## one Zr atom on free-standing monolayer 1T-PtS2 with one S vacancy in the upper face, at the transition state for passing through
r2SCAN+rVV10 results
atom height above the monolayer mid-plane: -2.19 angstrom
Bader charge on the Zr atom: 1.70 e
Hirshfeld spin moment of Zr: 0.70 μ_B
N↑ − N↓: 4 μ_B
shortest Zr-S distance: 2.34 angstrom
shortest Zr-Pt distance: 2.92 angstrom

## •Ge≡Ge3 defect near the Al2O3/Ge(001) interface, 0.7 Å into the Ge from interface 1, the upper (001) face of Ge against Al2O3, total charge 0, reaction: Ge-H + H2O → Ge-OH + H2
hybrid DFT (HSE06) results
remark: one path at one site in one model; an end point may not be fully relaxed; the path dips below its start; not checked against measurements
E(initial) w.r.t. isolated passivated site (q = 0) + gas-phase H2O: 0.50 eV

## antipolar o-ZrO2 (Pbca) with 6.25% In cation substitution compensated by 1.56% vacancies on the O sublattice, Zr30In2O63 SQS supercell, one configuration, matched to the polar phase's (111) plane at 0% biaxial strain, own lowest-energy orientation
r2SCAN+rVV10 results
remark: not checked against measurements
relative energy with respect to the ferroelectric Pca2_1 film: -10.6 meV per formula unit

## low-cristobalite SiO2(101) (single-silanol coverage: 4.9 nm⁻²), band of the antisymmetric C-H stretch of CH3 bonded to N (the lower in wavenumber of 2 such; 5 modes per cell) at the reacting site after the step La-O-H* + Hf(NMe2)4 → La-O-Hf(NMe2)3* + HNMe2 (earlier: LaCp3 binds at O-H and loses Cp as CpH, then H2O replaces the grafted group's Cp with OH, releasing CpH (twice)), supercell cross-section 1.6 nm²
r2SCAN+rVV10 results
remark: such values missed their lab check in r2SCAN+rVV10; other bonds also changed, which the equation doesn't show; the product may have lower forms
ω_harm (intensity-weighted mean): 2966 cm^-1
0→1 transition wavenumber (Morse oscillator estimate): 2836 cm^-1
harmonic frequency with H replaced by D: 2197 cm^-1

## slab model of the orthorhombic Pca21 HfO2 (110) surface (free-standing, 8 cation layers), polar axis [001], 1 added O (peroxo) per side per 36 Å² cell
r2SCAN+rVV10 results
remark: not checked against measurements
effective coordination number (ECN) in cation layer 1 from the surface, top and bottom averaged: 5.9
effective coordination number (ECN) in cation layer 2 from the surface, top and bottom averaged: 6.5
effective coordination number (ECN) in cation layer 3 from the surface, top and bottom averaged: 6.8
effective coordination number (ECN) in cation layer 4 from the surface, top and bottom averaged: 6.8

## amorphous InGaZnO4 with 6.9 OH per nm², Si atom (in C8H23N2Si; bonded to 2 H and 2 N, and to O of the surface) of reacted SiH2(NEt2)2 (turned into C8H23N2Si (with H from the slab, on Ga and O)), coverage 0.43 per nm²
PBEsol ΔSCF on r2SCAN+rVV10 geometries results
remark: its lab check passed, but had no case like this; one small patch, and a learned potential made the glass; the surface is metastable, as it has a lower form; other products may be lower
BE(Si 2p3/2) relative to E_vac of the surface prior to adsorption (single-line experimental calibration): 105.98 eV

## palladium silicide [#189], point defect Au_Si, most stable of the symmetry-inequivalent sites
optB86b-vdW on r2SCAN geometries results
remark: not checked against measurements
solution energy of Au relative to bulk Au and bulk Si: 1.91 eV

## uncovered (111) face of copper, Si atom (in SiH; bonded to H, and to 4 Cu of the surface) of the adsorbed product of the step SiH2* → SiH* + H* (earlier: SiH4 dissociates at its bond to H, then the fragment gives H to the face), areal coverage of 1.14 per square nanometer
RPBE ΔSCF on r2SCAN+rVV10 geometries results
remark: its lab check passed, but had no case like this; the product may have lower forms
Si 2p3/2 core-level binding energy (CLBE, Fermi-level reference, aligned to one measured peak): 98.97 eV

## a shorted capacitor of wurtzite Al0.67Sc0.33N (0001) between Ti-ended TiN(111) electrodes, 8 cation planes thick, ordered alloy with zigzag chains of the rarer cation, rock-salt TiN strained to fit the film, single domain, with In in place of all the outermost cations at its top interface, polarized toward the top interface, at the interface that the polarization points away from
r2SCAN+rVV10 results
remark: not checked against measurements; the electrode is strained by up to 5.6%; an interface reacted
interfacial separation (outermost film cations to first electrode plane): 2.46 angstrom
buckling of the first electrode layer: 0.08 angstrom
area-normalized Bader charge of the adjacent half-electrode: 5.83 e/nm²
⟨q_Bader⟩ of the film's outermost N atoms: -2.18 e
Δz_max of the film's N beyond its outermost cations: 0.85 angstrom

## BPSG with an atomic ratio B:P:Si = 3:2:14 (modeled as Si28B6P4O75), one N2 molecule, at one cell's bottleneck, in a ring of 5 Si, 3 B, 2 P and 10 O atoms, centred 1.99 Å from the nearest atom of the undisturbed glass, closest contact N to B 2.56 Å, at the transition state
r2SCAN+rVV10 results
remark: the glass is a bond-switching model
harmonic wavenumber ν̃ of the highest-frequency guest mode in a rigid glass matrix: 2480 cm^-1
ω_harm of the guest (2nd highest mode, fixed host): 280 cm^-1
3rd largest harmonic wavenumber of the guest species with the host immobilized: 280 cm^-1
4th highest harmonic eigenfrequency of the guest with the glass immobilised: 160 cm^-1
5th highest harmonic eigenfrequency of the guest with the glass immobilised: 160 cm^-1

## am-Ga2O3, O atom (bonded to 3 Ga at 1.83 to 2.01 Å) (the 5th highest in coupling of 5 such), defect-free quenched configuration #6
HSE06 on r2SCAN geometries results
remark: such values missed their lab check; a learned potential made the glass
oxygen-17 quadrupolar coupling C_Q: 4.73 MHz

## the reactant complex of the gas-phase ligand exchange HfF4 + In(CH3)3 → Hf(CH3)F3 + In(CH3)2F, singlet
PW6B95-D3(BJ)//ωB97X-D3(BJ) results
remark: not checked against measurements
relative enthalpy ΔH at 298 K (isolated reactants taken as zero): -41.1 kJ/mol

## the reaction SiHCl3* → SiHCl2* + Cl* on Si-terminated PtSi(011) (axes b < a < c) precovered with 5.1 F per nm², 1.58 nm² cell
optB88-vdW//rev-vdW-DF2 results
remark: the same calculation in rev-vdW-DF2 missed its lab check on clean surfaces' barriers
E_a from the adsorbed reactant: 1.74 eV
TS energy vs. gas-phase reactant: 1.26 eV

## six-coordinate site of α-AlF3(01-12), ligand transfer F* + NbCl5 → Cl* + NbFCl4, which hands Cl to a top Al atom (originally bonded to 6 F), 1.92 nm^2 surface supercell
transition-state theory on HSE06-D3(BJ)//r2SCAN+rVV10 results
remark: r2SCAN+rVV10 missed its lab check on barriers; a higher saddle may lie on the way; a lower path may exist; the products lie above the transition state
common logarithm of the reaction frequency per free site in s⁻¹ at 350 °C, gas supplied at 1 Torr: 2.8
log10 k (k in s⁻¹) at 150 °C, starting from the adsorbed state: -2.0
log10 k (k in s⁻¹) at 250 °C, starting from the adsorbed state: 0.8
log10 k (k in s⁻¹) at 350 °C, starting from the adsorbed state: 2.8

## reaction Ni(CH2CHCH2)(Cp)* → Ni(CH2CHCH2)* + (Cp)* on Ni-terminated δ-Ni2Si(100) (axes b < a < c) precovered with 13.4 Si per nm², cell cross-section 1.05 nm^2
rev-vdW-DF2 results
remark: this method missed its lab check on clean surfaces' barriers; the surface itself rearranges; DFT didn't follow the whole path
E_a from the adsorbed reactant: 0.47 eV

## Ru [Fm-3m], in tension along [211], other stresses relaxed
DFT (r2SCAN) results
true stress at 1% elongation: 4.93 GPa
true stress at 2.5% elongation: 11.7 GPa
true stress at 5% elongation: 21.8 GPa

## missing oxygen atom near the interface of o-HfO2(100) on a-SiO2, at a depth of 0.3 Å in orthorhombic HfO2, measured from interface 1
hybrid DFT (HSE06) results
remark: one site in one model; shallow levels aren't counted
preferred charge state with E_F at the top of the valence band of orthorhombic HfO2: 2 e
stable charge q for E_F at the CBM of orthorhombic HfO2: -2 e

## O vacancy in the vicinity of the a-Al2O3/a-ZrO2 interface, 1.8 Å deep in a-ZrO2, measured from interface 1
HISS results
remark: one site in one model; shallow levels aren't counted; a lower structure may be missing
most stable defect charge state with the Fermi energy at the amorphous ZrO2 valence-band edge: 2 e
equilibrium defect charge in the n-type limit, E_F = E_C of amorphous ZrO2: 0.00 e

## rhombohedral lanthanum aluminate, Si_Al-Mg_Al complex, ground-state structure at each charge state q
hybrid DFT (HSE06) results
remark: rough, as the host's stress is far from linear; the supercell may bias an open shell's anisotropy; it may have changed its form; not checked against measurements
change in defect formation energy at -2% biaxial strain in the (001) plane for charge state +1, with the Fermi level at the VBM: 225 meV

## the gas-phase ligand exchange InH2Cl + SiH4 → InH3 + SiH3Cl
ωB97X-D3(BJ) results
reacting In-Cl bond length in reactant 1: 2.33 angstrom
Mayer bond order of the first reactant's reacting indium–chlorine bond: 0.96
Hirshfeld partial charge on the In atom of the first reactant: 0.55 e
R_Si–H (reacting bond in reactant 2): 1.48 angstrom
Si-H Mayer BO (reacting bond, reactant 2): 0.96
Hirshfeld charge on Si in the second reactant: 0.29 e

## F-terminated Ge(110) (one F per surface Ge atom), etch step (*Ge)GeF3 + H2O(g) → *GeH + GeF3(OH)(g) (H2O breaking the last Ge-Ge back bond; once the site has reacted with 2 F2), supercell cross-section 1.36 nm²
HSE06-D3(BJ)//r2SCAN+rVV10 results
remark: not checked against measurements; may include the relief of strain in an etched pit; other bonds change too
overall reaction energy (isolated reactants to isolated products): -0.14 eV
ΔE_rxn from isolated reactants to adsorbed products (before desorption): -0.66 eV
energy required to desorb the volatile reaction product: 0.52 eV

## TiTaN2 [I41/amd], Ge migration by the vacancy mechanism, an ordered alloy, on N's site, paired with a vacancy of N
DFT (r2SCAN) results
Bader charge on Ge in the most stable configuration: -1.25 e
magnetic moment of Ge in the lowest-energy state: 0 μ_B
ΔV_rel (ground state): 12.2 Å³
closest Ge-Ti contact in the lowest-energy structure: 2.34 angstrom
closest Ge-Ta contact in the lowest-energy structure: 2.41 angstrom
closest Ge-N contact in the lowest-energy structure: 2.94 angstrom

## Ba-doped polar orthorhombic Hf0.75Zr0.25O2 (Pca2₁) with Ba on 6.25% of cation sites and charge-compensating vacancies on 3.12% of O sites, zero stress, single Hf23Zr7Ba2O62 SQS, single domain, axis 1 ∥ long axis, axis 3 ∥ P (fluorite reference)
hybrid DFT (HSE06) results
remark: not checked against measurements
piezoelectric stress coefficient e33: -1.39 C/m²
piezoelectric stress coefficient e31: -1.87 C/m²
piezoelectric stress coefficient e32: -1.89 C/m²
piezoelectric stress coefficient e15: -0.50 C/m²
piezoelectric stress coefficient e24: 0.36 C/m²

## vapor-phase ligand metathesis of AlH2(C2H5) with SiH4 giving AlH3 and SiH3CH2CH3
ωB97X-D3(BJ) results
length of the newly formed Al–H bond in the first product: 1.59 angstrom
Mayer bond order of the new Al-H bond in the first product: 0.95
Hirshfeld charge of Al in the first product: 0.49 e
Si-C distance (new bond, second product): 1.87 angstrom
Mayer's bond order for the new silicon-carbon bond in the second-listed product: 1.06
partial atomic charge of silicon in the second product (Hirshfeld method): 0.30 e

## amorphous In-Ga-O with In:Ga = 1:1, O atom (bonded to 2 In and 2 Ga; 2.65 Å from the defect) at an O vacancy holding one H (charge -1; as H on metal; the missing O was bonded to 1 In and 2 Ga; nearest metals Ga at 2.0 Å, Ga at 2.2 Å, In at 2.3 Å, In at 2.8 Å and In at 3.5 Å)
DFT (r2SCAN) results
remark: such values missed their lab check; a learned potential made the glass; metals trap two of the electrons, and in HSE06 such forms are almost never as stable as charge +1; includes a lasting rearrangement of the glass
oxygen-17 quadrupolar coupling C_Q: 3.16 MHz
quadrupolar asymmetry parameter η_Q: 0.63

## bare (0001) β-Si3N4, surface N atom (bonded to 2 Si, and to C of the adsorbate; 0.3 Å below the adsorbate-free surface's top heavy atom; one of 2 alike) beside intact adsorbed hexafluoroacetylacetone (enol), areal coverage of 0.67 per square nanometer
PBEsol ΔSCF on r2SCAN+rVV10 geometries results
remark: its lab check passed, but had no case like this; the surface is metastable, as it has a lower form; at best metastable, as a reacted form is lower
BE(N 1s) relative to E_vac of the surface prior to adsorption (single-line experimental calibration): 403.72 eV
ΔE_B(N 1s) relative to the substrate line: 0.91 eV

## Ir_i in amorphous Hf2Si2O5N2, charge q = +1, average of all cells
DFT (r2SCAN) results
remark: a learned potential made the glass
Ir Bader charge, transition-state configuration of migration: 0.43 e
total spin moment at the transition state (TS) of the hop: 0.0 μ_B
nearest-neighbour distance of Ir at the migration saddle point: 1.98 angstrom
elastic strain energy of the glass network at the migration transition state: 2.52 eV

## polar orthorhombic (Pca21) ZrO2 with La on 6.25% of the cation sites and compensating vacancies on 1.56% of the O sites, clamped to the polar phase's (111) plane at +2% biaxial strain, in its own lowest orientation, one quasi-random Zr30La2O63 cell
r2SCAN+rVV10 results
remark: not checked against measurements
relative energy with respect to the ferroelectric Pca2_1 film: 0.0 meV per formula unit

## aqueous conversion of [Pt(OH)4(H2O)2] and C2H8N2 into [Pt(C2H8N2)(OH)4] with elimination of 2 H2O, ligand, in any protonation state: ethylenediamine
PBE0-D3(BJ)/SMD//B3LYP-D4 with 12 explicit outer waters results
remark: not checked against measurements, and ωB97M-V/SMD's mean absolute error on binding constants is 2.5 log units; a structure keeps a stray imaginary mode
log K value for the reaction at 25 °C: 27.2

## gaseous PhNMe2, name: N,N-dimethylaniline
G0W0@ωB97X-D3(BJ)//ωB97X-D3(BJ) results
negative of the energy of occupied level 7 relative to vacuum, counted from the highest, degenerate levels grouped: 13.4 eV
negative of the energy of occupied level 8 relative to vacuum, counted from the highest, degenerate levels grouped: 13.7 eV
negative of the energy of occupied level 9 relative to vacuum, counted from the highest, degenerate levels grouped: 14.2 eV
negative of the energy of occupied level 10 relative to vacuum, counted from the highest, degenerate levels grouped: 14.3 eV
negative of the energy of occupied level 11 relative to vacuum, counted from the highest, degenerate levels grouped: 15.3 eV
negative of the energy of occupied level 12 relative to vacuum, counted from the highest, degenerate levels grouped: 15.7 eV

## (001)Si/SiO2 structure (model no. 3), Si vacancy with added 3 H (charge +1; 3.3 Å into the Si from the interface; nearest its centre are H at 1.1 Å, H at 1.2 Å and H at 1.2 Å) in a stack
PBEsol on HSE06 geometries results
remark: atoms' shifts narrowly missed their lab check; one small model of the interface
Si 2p ΔBE due to the defect (initial state, single atom, r = 4.2 Å from the defect centre): 0.10 eV
O 1s ΔBE due to the defect (initial state, single atom, r = 4.3 Å from the defect centre): 0.22 eV
Si 2p ΔBE due to the defect (initial state, single atom, r = 4.4 Å from the defect centre): 0.29 eV
Si 2p ΔBE due to the defect (initial state, single atom, r = 4.6 Å from the defect centre): 0.26 eV

## 4H-silicon carbide, silicon-site vanadium adjacent to silicon-site beryllium, 4H polytype, charge 0, spin 1/2, on the hexagonal site of Si and the quasi-cubic site of Si, about C1 symmetry, nucleus: Si with 4 C at 1.86 to 1.90 Å, 1.86 Å from the atom with the most spin, the highest in isotropic coupling's size of 3 such
PBEsol on HSE06 geometries results
N↑ − N↓ in the atom's Voronoi cell: 0.011 electrons